First-principles data

MACE-MPA-0 (machine-learned potential) predicts that Sn$_{2}$Si$_{3}$Ge [P2$_{1}$, #4] (remark: doubtful: the cell and its end members may not have kept one structure) has an energy relative to the composition-weighted average of SiGe and SnSi in their P21 forms of 13.43 meV atom⁻¹.

DFT (LDA) gives SnSi$_{6}$Ge$_{5}$ [P1, #1] (remark: doubtful: it includes the strain energy of another functional's geometry) an energy relative to the composition-weighted average of SiGe and SnSi in their P21 forms of 12.09 meV atom⁻¹.

DFT (r2SCAN) gives Sn$_{5}$Si$_{6}$Ge [P1, #1] (remark: doubtful: it includes the strain energy of another functional's geometry) an energy relative to the composition-weighted average of SiGe and SnSi in their P21 forms of -21.49 meV atom⁻¹.